According to PBEsol ΔSCF on r²SCAN+rVV10 geometries, a surface Ti atom (bonded to 9 Ti, and to C and Co of the adsorbate; 0.2 Å above the adsorbate-free surface's top heavy atom) beside the adsorbed product of the step CoCp(CO)2 → Co(C5H5)(CO)* + CO* on bare Ti(0001) (coverage 0.84 per nm²) (remark: its lab check passed, but had no case like this; the product may have lower forms) has a Ti 2p3/2 core-level binding energy relative to EF (calibrated against one experimental peak) of 453.77 eV and a Ti 2p3/2 binding energy shift relative to the substrate peak of 0.04 eV.
According to HSE06 on r²SCAN geometries, a Ga atom (neighbours O at 1.83, 1.90, 2.12 and 2.23 Å; H at 1.58 Å; nearest metal Ga at 2.86 Å; 1.58 Å from the defect) at an O vacancy holding one H (charge +1; as H on metal; the missing O was bonded to 3 Ga; nearest metals Ga at 2.0 Å, Ga at 2.1 Å, Ga at 2.2 Å, In at 3.5 Å and In at 3.7 Å) in In-Ga-O in the amorphous phase (In:Ga at. ratio 1:5) (remark: such values missed their lab check; a learned potential made the glass) has a ⁷¹Ga quadrupole coupling constant (C_Q) of 32.1 MHz and a ηQ of 0.23.
At the DD-r²SCAN level, the Y_Al–Hf_Al center in α-Al2O3 (space group R-3c, no. 167) (lowest-energy configuration for each charge state) (remark: not checked against measurements) shows a relaxation volume of the defect with charge 0 of 25.1 Å³.
At the r²SCAN on HSE06 geometries level, the F_O–C_O center in cubic In2O3 (charge 0, spin 1/2, about C1 symmetry, nucleus: In with 4 O at 2.11 to 2.23 Å and 1 C at 2.17 Å, 2.17 Å from the atom with the most spin) (remark: this charge is never the stable one; the sign means little, as η is near 1) shows a CQ(¹¹⁵In) of -338 MHz.
According to PBEsol ΔSCF on r²SCAN+rVV10 geometries, a V atom (in C3H7O2V; bonded to 2 O, and to 2 O of the surface) of the adsorbed product of the step O-VO(OiPr)2* + H → O-VO(OiPr)* + iPrOH (earlier: VO(OiPr)3 binds at O-H and loses OiPr as iPrOH) on α-cristobalite SiO2(101) with 4.9 single silanols per nm² (coverage 0.61 per nm²) (remark: its lab check passed, but had no case like this; its calibration, in a metal, may not carry over; the product may have lower forms; about the mean of a spin-split line; less sure for a transition metal in a compound) has a BE(V 2p3/2) relative to E_vac of the surface prior to adsorption (single-line experimental calibration) of 521.04 eV.
At the r²SCAN level, the Ge_Ga–Al_Ga center in monoclinic Ga2O3 (charge +1, on the Ga site with 6 O at 1.94 to 2.07 Å and the Ga site with 4 O at 1.84 to 1.87 Å, atom: Ge with 4 O at 1.77 to 1.78 Å, part of the defect) shows a ground-state q_Bader(Ge) of 2.44 e.
According to PBEsol on HSE06 geometries, the Li_i–Fe_Ga center in GaN (charge 0, spin 2, about Cs symmetry, nucleus: Ga with 4 N at 1.92 to 2.00 Å and 1 Li at 2.36 Å, 3.39 Å from the atom with the most spin, mean of 2 alike) (remark: the isotropic part lacks core polarization) has an isotropic hyperfine parameter a(⁶⁹Ga) of 7.32 MHz and a ⁶⁹Ga anisotropic hyperfine parameter b (A∥ = a + 2b) of 0.65 MHz.
At the RPBE on rescaled r²SCAN geometries level, an isolated [0001] wire in vacuum, 2.05 nm in diameter, of MoP (space group P-6m2, no. 187) (73 atoms/cell, cell formula Mo37P36) (remark: not checked against measurements) shows a per-atom excess energy E_exc vs. bulk (0 K, extra atoms vs. Mo metal) of 0.364 eV/atom and a 0 K surface excess energy per nominal area with a metallic Mo reservoir for off-stoichiometric atoms of 2.05 J/m^2.
At the RPBE level, Ti substituting for Ni at the Σ5 (210)[001] symmetric tilt grain boundary in CsCl-type NiAl (one solute atom per 0.73 nm²) (remark: not checked against measurements) shows a free-surface minus interface segregation energy per solute atom (Rice-Wang, negative = embrittling), with the most stable site on either fracture surface of -0.44 eV.
According to RPBE ΔSCF on r²SCAN+rVV10 geometries, an O atom (in CO; bonded to C; O-C 1.14 Å) of the adsorbed product of the step Co(C5H5)(CO)* → Co(C5H5)* + CO* (earlier: CoCp(CO)2 dissociates at its bond to CO) on pristine Al(111) (adsorbate coverage of 0.91 per nm²) (remark: not checked against measurements; the product may have lower forms) has a ΔEB(O 1s) + Φ(adsorbate-free surface), relative to gaseous (C5H5)Co(CO)2, O bonded to C of -2.31 eV.
At the r²SCAN on r²SCAN+rVV10 geometries level, a surface Co atom (bonded to 9 Co, and to 2 C of the adsorbate; 0.1 Å above the adsorbate-free surface's top heavy atom) beside intact adsorbed CoCp2 on pristine Co(0001) (adsorbate coverage of 1.19 per nm²) (remark: partly dissociated, with a bond stretched by over 18%; at best metastable, as a reacted form is lower) shows a ground-state partial charge on Co from Bader analysis of 0.14 e, a final-state Bader charge of Co, including the core-hole charge of 0.02 e, a site-resolved Co spin moment in the electronic ground state of 1.84 μ_B and a μ_spin(Co) with the core hole of 0.48 μ_B.
According to rev-vdW-DF2//r²SCAN+rVV10, H-terminated Ge(111) (one H per top Ge atom) with 4.8 HCl per nm² adsorbed (1.25 nm² slab cell) (remark: a rebuilt layer, which a real surface needn't reach; r2SCAN+rVV10 missed its lab check on level shifts) has a modification-induced vacuum level shift, measured against the potential deep inside the slab of 0.73 eV.
According to harmonic transition-state theory on optB88-vdW//rev-vdW-DF2, the reaction Ni(EtCp)2* → Ni(EtCp)* + (EtCp)* on Ni/Si-terminated NiSi(111) precovered with 2.6 Si per nm² (slab cell with a surface area of 1.54 nm²) (remark: the same calculation in rev-vdW-DF2 missed its lab check on clean surfaces' barriers; DFT didn't follow the whole path; may be too fast, as any rise to the separated fragments isn't counted) has a log10(kf/s⁻¹) at 200 °C of -0.7, a log10(kf/s⁻¹) at 300 °C of 1.6, a log10(kf/s⁻¹) at 400 °C of 3.3 and a common logarithm of the reaction probability per molecule striking the surface from the gas at 300 °C of -2.7.
According to r²SCAN-D4//ωB97X-D3(BJ), the gas-phase ion-pair formation e⁻ + BPhCl2 → BPhCl⁺ + Cl⁻ + e⁻ (remark: not checked against measurements) has a thermodynamic energy threshold E_thr at 0 K of 7.95 eV.
According to ωB97M-V/SMD//B3LYP-D4, the Ga-Sb hydrolysis step in acidic wet etching of GaSb (modeled by the GaCl2(H2O)-SbH2 cluster) with aqueous H3O⁺ (extra explicit H2O: 3, etchant: 1 mol/L, reaction type: hydrolysis) (remark: this method missed its lab check; the vibrations don't confirm a saddle; includes the metal's uptake of water; the metal may hold too few waters) has an electronic energy of the gallium–antimony bond cleavage transition state (TS2) referenced to the infinitely separated reactants of -10.7 kJ mol⁻¹.
At the harmonic transition-state theory on RPBE//rev-vdW-DF2 level, the reaction N2H4* → NH2NH* + H* on Rh(111) precovered with 3.0 PF3 per nm² (1.01 nm² cell) shows a log10(kf/s⁻¹) at 200 °C of 4.1, a log10(kf/s⁻¹) at 300 °C of 5.7, a log10(kf/s⁻¹) at 400 °C of 6.8 and a log10 of the reverse rate coefficient in s⁻¹ per surface site at 300 °C, for unit coverages of the reacting species of 3.9.